First-principles data

r2SCAN predicts that LaRhSi3 (space group I4mm) has a plasma energy of 4.3 eV, a root mean square Fermi speed of 0.58 ×10⁶ m/s, a coupling weighted logarithmic mean phonon energy of 21 meV, a coupling weighted root mean square phonon energy of 26 meV, a lambda times mean square phonon energy of 370 meV² and a phonon energy below which half of lambda lies of 19 meV.